Calculated properties

Compound, Case, Functional, Shortest bond length In-C [Å], Longest bond length In-C [Å], Shortest bond length In-Cu (to the surface) [Å], Longest bond length In-Cu (to the surface) [Å], Height above the adsorbate-free surface's top heavy atom [Å]
bare Cu(111), "In atom (bonded to 3 C, and to 3 Cu of the surface) of intact adsorbed InCp, coverage 1.14 per nm²", r2SCAN+rVV10, 2.42, 2.53, 2.61, 2.64, 2.1